Crystal  Space group  System  Method  Result
monoclinic Al1 Ga1 P2  Cm  -  DFT (PBE)  unit-cell parameter a 25.52 Å; b 3.897 Å; c-axis lattice parameter 6.738 Å; ρ_calc 3.157 g/cm³; mean NN distance 2.382 Å; lattice parameter β (conventional cell) 94.97 °
manganite (HMnO2)  -  applied [100]–[010] shear of +1.5%  DFT (PBEsol)  net magnetization 0.0 μB per atom